formula  system  theory  remark  stable charge with the Fermi level at the VBM of monolayer WS2 [e]  stable charge with the Fermi level at the CBM of monolayer WS2 [e]
S vacancy with added Cl near the interface of amorphous HfO<sub>2</sub> on monolayer WS<sub>2</sub>  1.5 Å into the monolayer WS2 from interface 1  r2SCAN+rVV10  one site in one model; shallow levels aren't counted; includes a wider rearrangement of the stack; its depth differs with its charge  1  -2